First-principles data

1. AlIn₅P₄Sb₂ in #8: r2SCAN average distance between In and its 4 nearest neighbours 2.636 angstrom
2. Ga₂PdRhSc₄ in #166, W incorporated on the Sc sublattice (WSc) (next to 4 Ga, 3 Pd and 1 Rh), 1 in 16: HSE06 substitutional energy 2.55 eV
3. rock-salt InP in Fm-3m, W substituting for In, 6.25% W: r2SCAN lattice parameter a 5.490 angstrom, average distance from the dopant site to its 6 nearest neighbors 2.517 angstrom, atomic volume change ΔΩ/Ω0 -0.212 %
4. H₃RbSi in #11: r2SCAN+D3(BJ) directional harmonic mean hole mass ⟨1/mh*⟩⁻¹ 1.119 m₀
5. Al₃Ga₅N₅P₃ in #156, In incorporated on the Ga sublattice (InGa) (site 4 of 5), 1 in 15: r2SCAN+SOC near-Fermi-level density of states (DOS, window half-width ≈ 0.4 eV) 0.055 states/eV per atom
6. La₃Y₂, (101̄1) thin film, about 9 Å thick ({733} on the underlying cubic axes): r2SCAN workfunction 3.08 eV
7. Ti2TaRu3 in Cmmm, (010) surface, 19.5 Å film: PET-OMat-S (machine-learned potential) E_surf 2.24 J m-2
8. Zr4Fe2As3 in Amm2: PET-OMat-S (machine-learned potential) elastic-constant Debye temperature TD 401.7 K
9. ReS₆Se₂Sn₂W in #8: r2SCAN+D3(BJ) average volume per atom 21.2 Å^3/atom
10. ClH₂LuO₂(010) surface in #11, 6.9 Å film: SCAN+rVV10 (remark: doubtful: it includes the strain energy of another functional's geometry) E_surf 0.75 J m-2
11. CuInS₄Sn in #74, As incorporated on the S sublattice (AsS) (next to 1 Cu, 2 In and 1 Sn), 1 in 16: r2SCAN lattice parameter a 7.411 angstrom, b lattice parameter 7.493 angstrom, c lattice constant 10.59 angstrom, average distance from the dopant site to its 4 nearest neighbors 2.583 angstrom, atomic volume change ΔΩ/Ω0 0.873 %
12. BiK₂Na(101̄0) surface in #194, 14.8 Å film: HSE06 workfunction 2.60 eV